Computed values

formula & symmetry & functional & result \\
\hline
C$_{3}$Si & P3m1 & GGA-PBEsol & formation energy 0.44 eV per atom \\
ordered SrZr$_{0.5}$Ti$_{0.5}$O$_{3}$ & I4/m & GGA-PBE & static dielectric constant 111.4 \\